Computed values

Crystal	Symmetry	System	Functional	Density of states within about 0.4 eV of the Fermi level [states/eV per atom]
MgIn₈Bi₆	R3̄, No. 148	substitutional Pb impurity at the Bi site, 1 in 12	r2SCAN+SOC	0.422
disilicon carbide	I4̄m2, No. 119	neutral Si vacancy (next to 2 C), 54-atom cell	DFT (PBEsol)	0.156
Ta2WMo5N8	P3m1	V substituting for Mo (site 4 of 5), 6.67% V	DFT (PBEsol)	0.355
C11b Ti₂Pd	-	substitutional Bi impurity at the Ti site, 5.56% Bi	r2SCAN meta-GGA	0.773